First-principles data

bare TiN(100), reaction APTES → C9H22NO3Si* + H* (by C-H scission, with the H going to the surface's N; APTES = (3-aminopropyl)triethoxysilane), 1.16 nm² cell; r²SCAN+rVV10; final-state (FS) bond length of the new H–N bond: 1.03 angstrom
amorphous Si3N4 with 4.3×10¹⁴ cm⁻² NH2 and 4.3×10¹⁴ cm⁻² NH, reaction C4H11N* → C4H8 + H2N* + H* at a full inhibitor layer of butylamine (bound by BuNH2 → C4H11N*; 1.7 per nm²), slab cell with a surface area of 1.16 nm²; r²SCAN+rVV10 (remark: its edge-sharing tetrahedra may be unusually reactive; one patch of a glass that a learned potential made; other bonds change too; the slab has a lower form); final-state (FS) bond length of the new H–N bond: 1.01 angstrom
bare cubic TaN(100), distorted, reaction BuPO3H2 → O2P(OH)Bu* + H* (by O-H scission, with the H going to the surface's N; BuPO3H2 = butylphosphonic acid), slab cell with a surface area of 1.54 nm²; r²SCAN+rVV10 (remark: a structure isn't fully relaxed; the ideal slab's distortion is peculiar to this cell); final-state (FS) bond length of the new H–N bond: 1.03 angstrom
methyl-terminated amorphous SiO2 with residual OH (2.8 Si-CH3 and 1.4 OH per nm²), a model of SiOCH, reaction O-H* + Mo(NtBu)2(NMe2)2 → O-Mo(NtBu)(NHtBu)(NMe2)2* (Mo(NtBu)2(NMe2)2 = bis(tert-butylimido)bis(dimethylamido)molybdenum), slab cell with a surface area of 1.45 nm²; r²SCAN+rVV10 (remark: one patch of a glass that a learned potential made; the slab may have a lower form); final-state (FS) bond length of the new H–N bond: 1.01 angstrom; final-state (FS) bond length of the new Mo–O bond: 2.08 angstrom
hydroxylated m-ZrO2(-111) with 4.5 bridging OH/nm², reaction O-H* + Mo(NtBu)2(NMe2)2 → O-Mo(NtBu)(NHtBu)(NMe2)2* (Mo(NtBu)2(NMe2)2 = bis(tert-butylimido)bis(dimethylamido)molybdenum), slab cell with a surface area of 1.33 nm²; r²SCAN+rVV10 (remark: the product is barely a minimum); final-state (FS) bond length of the new H–N bond: 1.10 angstrom; final-state (FS) bond length of the new Mo–O bond: 2.19 angstrom